gas-phase dissociative ionization e⁻ + Si(nBu)F3 → Si(nBu)F2 + F⁺ + 2 e⁻
functional: B2GP-PLYP-D3(BJ)//ωB97X-D3(BJ)
remark: not checked against measurements
thermochemical threshold energy at 0 K: 24.36 eV

gas-phase dissociative ionization e⁻ + InCl(NEt2) → In(NEt2) + Cl⁺ + 2 e⁻
functional: r2SCAN-D4//ωB97X-D3(BJ)
remark: not checked against measurements
thermochemical threshold energy at 0 K: 15.67 eV

gas-phase dissociative ionization e⁻ + iPr-fmd → CH3CHNCHNCH(CH3)2 + CH3⁺ + 2 e⁻, parent molecule: the neutral radical of the N,N'-diisopropylformamidinato ligand
functional: B2GP-PLYP-D3(BJ)//ωB97X-D3(BJ)
remark: not checked against measurements
thermochemical threshold energy at 0 K: 10.70 eV

reaction VF₅(g) + e⁻ → VF₄⁺(g) + F(g) + 2e⁻
functional: ωB97M-V//ωB97X-D3(BJ)
remark: not checked against measurements
thermochemical threshold energy at 0 K: 13.12 eV

the gas-phase dissociative ionization e⁻ + Ti(OEt)2 → Ti(OEt)⁺ + OEt + 2 e⁻
functional: PBE0-D3(BJ)//ωB97X-D3(BJ)
remark: not checked against measurements; a structure keeps a stray imaginary mode
thermochemical threshold energy at 0 K: 10.76 eV

dissociative electron attachment to gas-phase WH₂Cl yielding WH₂⁻ + Cl
functional: r2SCAN-D4//ωB97X-D3(BJ)
remark: not checked against measurements
thermochemical threshold energy at 0 K: 3.79 eV

reaction FeO₂(g) + e⁻ → FeO⁺(g) + O⁻(g) + e⁻
functional: PBE0-D3(BJ)//ωB97X-D3(BJ)
remark: not checked against measurements; a ground state's spin is unsure
thermochemical threshold energy at 0 K: 11.01 eV

gas-phase dissociative ionization e⁻ + GaMe(SH) → GaMe⁺ + SH + 2 e⁻
functional: ωB97M-V//ωB97X-D3(BJ)
remark: not checked against measurements
thermochemical threshold energy at 0 K: 9.80 eV

gas-phase dissociative ionization e⁻ + GaH3(OMe2) → GaH3 + Me2O⁺ + 2 e⁻
functional: B2GP-PLYP-D3(BJ)//ωB97X-D3(BJ)
remark: not checked against measurements
thermochemical threshold energy at 0 K: 10.50 eV

electron-induced loss of a singly charged fluorine cation from gas-phase RuF₂(CO) leaving neutral RuF(CO) and 2 free electrons
functional: PBE0-D3(BJ)//ωB97X-D3(BJ)
remark: not checked against measurements
thermochemical threshold energy at 0 K: 21.61 eV

gas-phase ion-pair formation e⁻ + TaEtCl3 → TaEtCl2⁺ (rearranged) + Cl⁻ + e⁻
functional: PBE0-D3(BJ)//ωB97X-D3(BJ)
remark: not checked against measurements
thermochemical threshold energy at 0 K: 7.74 eV

electron-induced loss of a singly charged fluorine cation from gas-phase CF₃Cl leaving neutral CF₂Cl and 2 free electrons
functional: ωB97M-V//ωB97X-D3(BJ)
thermochemical threshold energy at 0 K: 22.72 eV